Computed values

Task: estimate the HISS result for a C-on-Si substitution neighboring a F-on-O substitution (C_Si–F_O) in alpha-quartz silica in No. 154 (net spin 0 μB at charge +1 and 1 μB at charge 0, in a metastable form at charge 0) (remark: such values missed their lab check).
Answer: vertical emission energy for radiative electron capture at charge state +1 1.08 eV, vertical photoionisation energy for electron release from charge state 0 5.86 eV, E_em for hole capture at q = 0 (vertical, if radiative) 3.12 eV and vertical optical ionization energy, hole to the valence band, initial charge state +1 7.90 eV

Task: estimate the DD-r2SCAN result for a Pt-on-Al substitution (Pt_Al) in alpha-alumina (net spin 2 μB at charge -1 and 1 μB at charge -2) (remark: one charge is never the lowest (negative U); such values missed their lab check).
Answer: vertical emission energy for radiative electron capture at charge state -1 1.03 eV, vertical photoionisation energy for electron release from charge state -2 5.24 eV, E_em for hole capture at q = -2 (vertical, if radiative) 4.90 eV and vertical optical ionization energy, hole to the valence band, initial charge state -1 9.12 eV

Q: What does DFT (r2SCAN) give for substitutional Pt neighboring interstitial Li (Pt_Si–Li_i) in silicon-I (net spin 0 μB at charge +1 and 1 μB at charge 0) (remark: the spin is unsure; such energies were too low in their lab check)?
A: The vertical emission energy for radiative electron capture at charge state +1 is 0.37 eV, the vertical photoionisation energy for electron release from charge state 0 is 0.53 eV, the E_em for hole capture at q = 0 (vertical, if radiative) is 0.24 eV and the vertical optical ionization energy, hole to the valence band, initial charge state +1 is 0.40 eV.

Task: estimate the hybrid DFT (HSE06) result for Be on Si's site in 3C-SiC in F-43m (net spin 1 μB at charge -1 and 0 μB at charge -2) (remark: such energies were too low in their lab check).
Answer: vertical emission energy for radiative electron capture at charge state -1 0.27 eV, vertical photoionisation energy for electron release from charge state -2 1.54 eV, E_em for hole capture at q = -2 (vertical, if radiative) 0.69 eV and vertical optical ionization energy, hole to the valence band, initial charge state -1 1.96 eV

Task: estimate the DD-r2SCAN result for an Au-on-Ti substitution (Au_Ti) in rutile titanium dioxide (net spin 1 μB at charge 0 and 0 μB at charge -1, in a metastable form at charge 0 and -1) (remark: one charge is never the lowest (negative U); depends on the cell's size; a lower state was found; such values missed their lab check).
Answer: vertical emission energy for radiative electron capture at charge state 0 0.89 eV and vertical photoionisation energy for electron release from charge state -1 2.97 eV

Q: What does hybrid DFT (HSE06) give for a Te-on-As substitution neighboring the Ga vacancy (Te_As–V_Ga) in ZB gallium arsenide (net spin 1 μB at charge -1 and 0 μB at charge -2) (remark: such energies were too low in their lab check)?
A: The vertical emission energy for radiative electron capture at charge state -1 is 0.59 eV and the vertical optical ionization energy, hole to the valence band, initial charge state -1 is 0.75 eV.

Q: What does hybrid DFT (HSE06) give for a Be-on-Ga substitution neighboring a Ca-on-Ga substitution (Be_Ga–Ca_Ga) in hexagonal gallium nitride (net spin 1 μB at charge +1 and 0 μB at charge 0) (remark: such energies were too low in their lab check)?
A: The vertical emission energy for radiative electron capture at charge state +1 is 1.70 eV and the vertical optical ionization energy, hole to the valence band, initial charge state +1 is 1.52 eV.

Task: estimate the DFT (r2SCAN) result for substitutional Ag (Ag_C) in diamond (carbon) (net spin 2 μB at charge -1 and 1 μB at charge -2) (remark: the spin is unsure; such energies were too low in their lab check).
Answer: vertical emission energy for radiative electron capture at charge state -1 0.33 eV, vertical photoionisation energy for electron release from charge state -2 0.54 eV, E_em for hole capture at q = -2 (vertical, if radiative) 3.82 eV and vertical optical ionization energy, hole to the valence band, initial charge state -1 4.02 eV

Q: What does DFT (r2SCAN) give for a Cr-on-La substitution (Cr_La) in A-type lanthanum oxide (net spin 0 μB at charge +3 and 1 μB at charge +2) (remark: such energies were too low in their lab check)?
A: The vertical emission energy for radiative electron capture at charge state +3 is 2.47 eV.